Calculated properties

compound  space group  system  theory  average volume per atom [A^3/atom]
CdZn2S3  Cc, no. 9  at 4 GPa  DFT (PBEsol)  19.9
TiTaVRh  F-43m, no. 216  -  PET-OMAD-S (machine-learned potential)  14.9